* amorphous HfO2 surface bearing 6.7 OH groups per nm², reaction O-H* + Hf(OiPr)4 → O-Hf(OiPr)3* + iPrOH (Hf(OiPr)4 = tetraisopropoxohafnium) at a full inhibitor layer of aniline (bound by aniline + OH* → C6H6N* + H2O; 4.2 per nm²), less one molecule per cell,, 1.19 nm² surface unit cell: HSE06-D3(BJ)//r2SCAN+rVV10 (remark: not checked against measurements; crowded by its periodic images; from a constrained structure, not a true saddle; one patch of a glass that a learned potential made; the true top may be higher) activation barrier (from the adsorbed state) 1.08 eV
* TiN(111), with a full layer of NH in the places of the next N, reaction N-H* + RuCp2 → N-Ru(C5H5)* + CpH (RuCp2 = bis(cyclopentadienyl)ruthenium), 0.93 nm² cell: RPBE//r2SCAN+rVV10 (remark: r2SCAN+rVV10 missed its lab check on barriers) activation barrier (from the adsorbed state) 3.66 eV, transition-state energy (relative to the separated reactants) 3.98 eV